Calculations on AuCu3-type Sn3Y (r2SCAN-optimized geometry) with r2SCAN + spin-orbit coupling yield a mean Fermi velocity of 10.2 ×10⁵ m/s.
Calculations on Al2Ga2Ca [I4/mmm] (r2SCAN-optimized geometry) with r²SCAN yield a mean Fermi velocity of 8.11 ×10⁵ m/s.
Calculations on Pd7Se2 [P2_1/c] (r2SCAN-relaxed structure, b < a < c) with HSE06 yield a mean Fermi velocity of 3.96 ×10⁵ m/s.
With PBEsol, we obtain for hcp Pb (r2SCAN-optimized geometry) a mean Fermi velocity of 13.0 ×10⁵ m/s.